Computed values

formula & symmetry & system & method & remark & result \\
\hline
KAgAu2Se2 & C2/m & - & HLE16 & - & hole mass (harmonic mean over directions) 0.835 m_e \\
Li₂MgCdAs₂ & P4̄m2 & - & DFT-PBEsol & - & hole mass (harmonic mean over directions) 0.164 m_e; shear modulus (Hill average) 34.78 GPa; Young's modulus (Hill average) 84.95 GPa; elastic constant C11 99.71 GPa; elastic constant C12 24.04 GPa \\
IrAlS & Pmn2₁ & - & SOGGA & - & hole mass (harmonic mean over directions) 0.435 m_e; shear modulus (Hill average) 81.39 GPa; Young's modulus (Hill average) 208.9 GPa; Poisson's ratio (Hill average) 0.283; longitudinal speed of sound in a polycrystal 5.525 km/s \\
CaZn₂S₂Te & P3m1 & - & mBEEF & - & hole mass (harmonic mean over directions) 0.356 m_e \\
Y₂S₂Se & Immm & - & TASK & - & hole mass (harmonic mean over directions) 0.788 m_e \\
Sc₆YGaO₁₂ & R3̄ & - & HLE16 & doubtful & hole mass (harmonic mean over directions) 5.545 m_e \\
BiSbO3 & Pna21 & - & r2SCAN+D3(BJ) & - & hole mass (harmonic mean over directions) 1.250 m_e \\
Sr₄Au₂AsP & P2/m & - & HISS & doubtful & hole mass (harmonic mean over directions) 0.750 m_e \\
Ba₅S₄Se & C2/m & - & mTASK & - & hole mass (harmonic mean over directions) 0.931 m_e \\
BaSr₃Te₄ & Cmmm & - & DFT-r2SCAN & - & hole mass (harmonic mean over directions) 0.395 m_e \\
Al₂GaAs₃ & R3 & - & rev-vdW-DF2 & - & hole mass (harmonic mean over directions) 0.207 m_e \\
In6TeS5 & Cm & - & HSE06+D3(BJ) & - & hole mass (harmonic mean over directions) 0.323 m_e; shear modulus (Hill average) 17.02 GPa; Young's modulus (Hill average) 43.47 GPa; highest zone-centre vibration of the computed cell 316.6 cm⁻¹; energy of mixing from InTe and InS in the R-3m structure 13.43 meV/atom; Poisson's ratio (Hill average) 0.277 \\
AgCuGa2S2Te2 & C2 & - & DFT-r2SCAN & - & hole mass (harmonic mean over directions) 0.251 m_e; highest zone-centre vibration of the computed cell 314.6 cm⁻¹ \\
LaBN₂ & R3̄m & - & vdW-DF-C09 & doubtful & hole mass (harmonic mean over directions) 0.769 m_e \\
Zr2Pt2PbSi & R3m & - & DFT-PBEsol & - & hole mass (harmonic mean over directions) 0.453 m_e; shear modulus (Hill average) 62.73 GPa; Young's modulus (Hill average) 165.0 GPa; elastic constant C11 237.4 GPa; elastic constant C12 109.5 GPa \\
Cd3HgSSe3 & Pm & - & r2SCAN-L & - & hole mass (harmonic mean over directions) 0.186 m_e; energy of mixing from Cd4SSe3 and Hg4SSe3 in the Pm structure 5.640 meV/atom \\
Zn₃CdO₂Se₂ & C2 & - & DFT-r2SCAN & - & hole mass (harmonic mean over directions) 1.901 m_e; highest zone-centre vibration of the computed cell 460.8 cm⁻¹ \\
RbLi2As & R-3m & - & WC & - & hole mass (harmonic mean over directions) 0.296 m_e; shear modulus (Hill average) 13.32 GPa; Young's modulus (Hill average) 32.52 GPa; elastic constant C11 66.19 GPa; elastic constant C12 10.15 GPa \\
Hf₃S₅Se & R3 & - & rVV10 & - & hole mass (harmonic mean over directions) 0.670 m_e; shear modulus (Hill average) 24.78 GPa; Young's modulus (Hill average) 61.19 GPa; elastic constant C11 133.0 GPa; elastic constant C12 26.35 GPa \\
GaAl₅P₃As₃ & P3m1 & - & WC & - & hole mass (harmonic mean over directions) 0.253 m_e \\
NiPdAg₂O₄ & P2/m & - & DFT-HSE06 & doubtful & hole mass (harmonic mean over directions) 1.391 m_e \\
CuScSiTe4 & I-4 & - & DFT-r2SCAN & - & hole mass (harmonic mean over directions) 1.427 m_e \\
MgSnTe₂ & P3m1 & - & SCAN & - & hole mass (harmonic mean over directions) 0.596 m_e \\
Rb₄Li₄TeSe₃ & I4mm & - & mBEEF & doubtful & hole mass (harmonic mean over directions) 1.050 m_e \\
NaLuPoTe & P3m1 & 3/3 SL & DFT-PBEsol & - & hole mass (harmonic mean over directions) 0.213 m_e; shear modulus (Hill average) 19.28 GPa; Young's modulus (Hill average) 47.99 GPa; Poisson's ratio (Hill average) 0.245; longitudinal speed of sound in a polycrystal 2.817 km/s; transverse speed of sound in a polycrystal 1.637 km/s \\
Cd₂Mg₂STe₃ & P3m1 & - & AM05 & - & hole mass (harmonic mean over directions) 0.305 m_e \\
HfPb₂GeO₈ & Cmmm & - & DFT-r2SCAN & - & hole mass (harmonic mean over directions) 1.898 m_e \\
Rb₄OCl₂ & I4/mmm & - & N12 & doubtful & hole mass (harmonic mean over directions) 1.288 m_e \\
HgZn3Te3S & Cm & - & WC & - & hole mass (harmonic mean over directions) 0.207 m_e; energy of mixing from HgZn3S4 and HgZn3Te4 in the Cm structure 40.16 meV/atom \\
Cd3Zn3Se2Te4 & Cm & - & DFT (LDA) & doubtful: the gap is so narrow that the bands may be inverted & hole mass (harmonic mean over directions) 0.120 m_e \\
Cu2MnSiS3Te & Cm & - & DFT-r2SCAN & not the ground state; doubtful & hole mass (harmonic mean over directions) 0.811 m_e \\
SnHg₂MgTe₄ & I4̄ & - & DFT-PBEsol & - & hole mass (harmonic mean over directions) 0.764 m_e \\